{"formula": "Ge(110), with one F on each top Ge atom", "case": "etch step (*Ge)GeF3 + *Ge-F → *Ge + *Ge + GeF4(g) (GeF4 leaving, with a neighbour's F; once the site has reacted with 2 F2), 1.36 nm² cell", "xc": "HSE06-D3(BJ)//r2SCAN+rVV10", "remark": "its k-points omit Γ, so the gap may be too wide", "calculated gap between the highest occupied and lowest unoccupied levels of the thin slab before reaction, including surface states [eV]": 2.37, "slab HOMO energy vs. vacuum before the reaction step [eV]": -7.99, "E_LUMO − E_vac of the slab before reaction [eV]": -5.62, "calculated electronic gap of the thin slab model at the TS geometry, counting surface states [eV]": 1.72}
{"formula": "OH-terminated α-cristobalite SiO2(101) with 4.9 OH nm⁻² as single silanols", "case": "reaction O-Si(OH)(OEt)2* + H2O → O-Si(OH)2(OEt)* + EtOH (co-reactant's ligand exchange; following O-H* + Si(OEt)4 → O-Si(OEt)3* + EtOH and then O-Si(OEt)3* + H2O → O-Si(OH)(OEt)2* + EtOH; the grafted Si is bonded to one O of the surface), cell area 1.63 nm²", "xc": "HSE06-D3(BJ)//r2SCAN+rVV10", "calculated gap between the highest occupied and lowest unoccupied levels of the unreacted thin slab (surface states included) [eV]": 6.96, "slab HOMO energy vs. vacuum before reaction [eV]": -8.05, "vacuum-referenced LUMO level of the slab prior to the reaction [eV]": -1.09, "calculated E_gap (thin slab, incl. surface states, TS) [eV]": 6.11, "calculated thin-slab band gap with surface states for the product surface after any gaseous product has desorbed [eV]": 6.86, "vacuum-aligned highest occupied eigenvalue of the slab in the final state without any gas-phase product [eV]": -8.04}
{"formula": "otherwise H-terminated C(111) diamond surface", "case": "reaction BH2* → BH* + H* (decomposition of an adsorbed fragment; the group's H moves to a surface C atom that is two bonds from its site) at two neighbouring top atoms (C-BH2 and bare C), cell area 0.88 nm²", "xc": "r2SCAN+rVV10", "remark": "its k-points omit Γ, so the gap may be too wide", "calculated gap between the highest occupied and lowest unoccupied levels of the unreacted thin slab (surface states included) [eV]": 1.95, "calculated E_gap (thin slab, incl. surface states, TS) [eV]": 1.61, "calculated HOMO–LUMO gap of the thin slab with adsorbed reaction products (including surface states) [eV]": 1.84}
{"formula": "NH2-functionalized Si(100)-(2×1) with one NH2/H pair on each dimer, identically oriented throughout the row", "case": "reaction N-H* + ZrCp(NMe2)3 → N-Zr(C5H5)(NMe2)2* + HNMe2 (first ligand exchange), cell area 1.18 nm²", "xc": "HSE06-D3(BJ)//r2SCAN+rVV10", "remark": "its k-points omit Γ, so the gap may be too wide", "calculated gap between the highest occupied and lowest unoccupied levels of the unreacted thin slab (surface states included) [eV]": 1.96, "slab HOMO energy vs. vacuum before reaction [eV]": -4.82, "vacuum-referenced LUMO level of the slab prior to the reaction [eV]": -2.85, "calculated E_gap (thin slab, incl. surface states, TS) [eV]": 1.99, "calculated thin-slab band gap with surface states for the product surface after any gaseous product has desorbed [eV]": 1.97, "vacuum-aligned highest occupied eigenvalue of the slab in the final state without any gas-phase product [eV]": -4.41}